Calculated properties

| crystal | system | functional | remark | harmonic vibrational frequency (intensity-weighted average) [cm-1] |
|---|---|---|---|---|
| (101)-oriented alpha-cristobalite SiO2 with 4.9 Q3 Si-OH surface sites per nm² | band of the bend of OH bonded to Si (mixed with the Si-O stretch of OH bonded to Si; the 3rd highest in wavenumber of 3 such; 2 modes per cell) at the reacting site after the step O-H* + Si(nPr)(OMe)3 → O-Si(OMe)3* + C3H8, 1.6 nm² per periodic cell | DFT-PBEsol | such values missed their lab check in r2SCAN+rVV10; the product may have lower forms | 908 |